Simulation summary

ordered Sc₂S₁.₅Te₁.₅ [Cm] | PET-OMat-S+D3(BJ) (machine-learned potential) | Hill shear modulus: 22.78 GPa | Hill Young's modulus E_H: 57.03 GPa | Poisson's ratio (Hill): 0.252
CoRuNi₂Si₄ [P4mm] | PET-OMat-S (machine-learned potential) | Hill shear modulus: 66.92 GPa | Hill Young's modulus E_H: 179.8 GPa | Poisson's ratio (Hill): 0.344 | polycrystalline longitudinal sound velocity: 6.449 km s⁻¹ | isotropic aggregate V_S: 3.148 km s⁻¹ | Debye temperature from elastic wave velocities: 460.1 K
KZnInCl6 [P312] | PBEsol | Hill shear modulus: 8.35 GPa | Hill Young's modulus E_H: 21.95 GPa | c11: 44.65 GPa | c12: 21.44 GPa | c13: 13.10 GPa
Mo₃Co₃Al₂ [R32] | MACE-MPA-0 (machine-learned potential) | Hill shear modulus: 53.01 GPa | Hill Young's modulus E_H: 146.7 GPa | c11: 289.2 GPa | c12: 195.9 GPa | c13: 161.8 GPa | c33: 278.9 GPa
PbIn₂SnO₆ [R3̄] | PBEsol | Hill shear modulus: 45.81 GPa | Hill Young's modulus E_H: 118.5 GPa | c11: 218.1 GPa | c12: 83.77 GPa | c13: 47.61 GPa
Ba₃Sc₂Bi₄ [C2/m] | PET-MAD-S 1.6+D3(BJ) (machine-learned potential) | Hill shear modulus: 15.35 GPa | Hill Young's modulus E_H: 37.76 GPa | Poisson's ratio (Hill): 0.230 | polycrystalline longitudinal sound velocity: 2.628 km s⁻¹ | isotropic aggregate V_S: 1.556 km s⁻¹ | Debye temperature from elastic wave velocities: 151.4 K
Ba₂Ag₃Se₂S₂ [I4/mmm] | PET-MAD-S 1.6 (machine-learned potential) | Hill shear modulus: 19.81 GPa | Hill Young's modulus E_H: 51.71 GPa | c11: 111.7 GPa | c12: 21.05 GPa | c13: 27.49 GPa | c33: 49.00 GPa
Cr₂MoNb₂N₅ [P1] | PET-OMat-S (machine-learned potential) | Hill shear modulus: 101.9 GPa | Hill Young's modulus E_H: 266.1 GPa | Poisson's ratio (Hill): 0.306 | polycrystalline longitudinal sound velocity: 6.914 km s⁻¹ | isotropic aggregate V_S: 3.655 km s⁻¹ | Debye temperature from elastic wave velocities: 566.1 K
Zr₂OF₅ [I4/mmm] | SevenNet-l3i5 (machine-learned potential) | Hill shear modulus: 38.34 GPa | Hill Young's modulus E_H: 102.9 GPa | Poisson's ratio (Hill): 0.342
Mn₄P₂O₉ [Pnma] | MACE-MPA-0 (machine-learned potential) | Hill shear modulus: 30.28 GPa | Hill Young's modulus E_H: 80.00 GPa | Poisson's ratio (Hill): 0.321 | polycrystalline longitudinal sound velocity: 5.730 km s⁻¹ | isotropic aggregate V_S: 2.942 km s⁻¹ | Debye temperature from elastic wave velocities: 412.3 K
ordered Mg₀.₅Zn₁.₅CuO₃ [P31m] | MACE-MPA-0 (machine-learned potential) | Hill shear modulus: 25.35 GPa | Hill Young's modulus E_H: 71.16 GPa | c11: 160.8 GPa | c12: 115.0 GPa | c13: 94.76 GPa | c33: 174.6 GPa
WCo₇ [Fm3̄m] | PET-OMat-S (machine-learned potential) | Hill shear modulus: 104.2 GPa | Hill Young's modulus E_H: 263.6 GPa | c11: 262.9 GPa | c12: 149.0 GPa | c44: 156.0 GPa | Poisson's ratio (Hill): 0.265
Pt₄Cu₃ [I4/mmm] | EAM (force field) | Hill shear modulus: 60.63 GPa | Hill Young's modulus E_H: 164.8 GPa | c11: 293.0 GPa | c12: 142.6 GPa | c13: 171.4 GPa | c33: 215.0 GPa
Li2MoO4 [Fd-3m] | PBEsol+U | Hill shear modulus: 37.79 GPa | Hill Young's modulus E_H: 96.32 GPa | c11: 105.4 GPa | c12: 54.01 GPa | c44: 48.94 GPa
Cd₃Zn₃SeTe₅ [P3m1] | Stillinger-Weber (force field) | Hill shear modulus: 22.03 GPa | Hill Young's modulus E_H: 57.71 GPa | c11: 81.48 GPa | c12: 37.22 GPa | c13: 33.15 GPa | c33: 85.64 GPa
LiLaO2 [P4/nmm] | PBEsol | Hill shear modulus: 19.44 GPa | Hill Young's modulus E_H: 54.76 GPa | c11: 174.4 GPa | c12: 65.95 GPa | c13: 58.29 GPa
CdAl8 [I4/mmm] | PET-MAD-S 1.6 (machine-learned potential) | Hill shear modulus: 29.35 GPa | Hill Young's modulus E_H: 78.69 GPa | c11: 120.8 GPa | c12: 59.20 GPa | c13: 65.94 GPa | c33: 117.7 GPa
ordered Hg₀.₆Zn₀.₄Te [Cm] | PET-OMat-S (machine-learned potential) | Hill shear modulus: 16.11 GPa | Hill Young's modulus E_H: 42.03 GPa | Poisson's ratio (Hill): 0.304 | polycrystalline longitudinal sound velocity: 2.913 km s⁻¹ | isotropic aggregate V_S: 1.546 km s⁻¹ | Debye temperature from elastic wave velocities: 159.2 K
ZrSnPtS₆ [P3m1] | PET-MAD-S 1.6+D3(BJ) (machine-learned potential) | Hill shear modulus: 28.23 GPa | Hill Young's modulus E_H: 70.01 GPa | c11: 152.0 GPa | c12: 40.43 GPa | c13: 16.26 GPa | c33: 41.03 GPa
Y₄Co₄Ga [C2/m] | SevenNet-0 (machine-learned potential) | Hill shear modulus: 14.00 GPa | Hill Young's modulus E_H: 39.61 GPa | Poisson's ratio (Hill): 0.414 | polycrystalline longitudinal sound velocity: 3.887 km s⁻¹ | isotropic aggregate V_S: 1.486 km s⁻¹ | Debye temperature from elastic wave velocities: 187.3 K
RbNa₂P [Pmmn] | PBEsol | Hill shear modulus: 9.81 GPa | Hill Young's modulus E_H: 24.72 GPa | Poisson's ratio (Hill): 0.260 | polycrystalline longitudinal sound velocity: 3.624 km s⁻¹ | isotropic aggregate V_S: 2.063 km s⁻¹
Rb₂AgAuH₆ [I4/mmm] | PBEsol | Hill shear modulus: 12.06 GPa | Hill Young's modulus E_H: 29.51 GPa | c11: 34.56 GPa | c12: 4.12 GPa | c13: 13.28 GPa
CuH [Fm-3m] | AM05 (remark: doubtful: the k-mesh, or the interpolation on it, may be too coarse) | Hill shear modulus: 54.75 GPa | Hill Young's modulus E_H: 147.3 GPa | c11: 204.6 GPa | c12: 135.3 GPa | c44: 74.43 GPa
MnNi₂Li [Fm3̄m], with the lattice vectors of MnPd₂Li | MACE-MPA-0 (machine-learned potential) | Hill shear modulus: 24.45 GPa | Hill Young's modulus E_H: 60.06 GPa | c11: 46.69 GPa | c12: 31.97 GPa | c44: 51.35 GPa | Poisson's ratio (Hill): 0.229